Calculated properties

Task: estimate the r²SCAN result for an O atom (bonded to 1 Ga and 2 Zn; 3.73 Å from the defect) at an O vacancy (charge +2; the missing O was bonded to 2 In and 1 Zn; nearest metals In at 2.2 Å, In at 2.4 Å, Zn at 2.6 Å, Zn at 3.7 Å and Zn at 3.7 Å) in low-density a-InGaZnO4 (ρ = 5.53 g/cm³) (remark: such values missed their lab check; a learned potential made the glass).
Answer: quadrupole coupling C_Q of ¹⁷O 5.20 MHz and field-gradient asymmetry η 0.29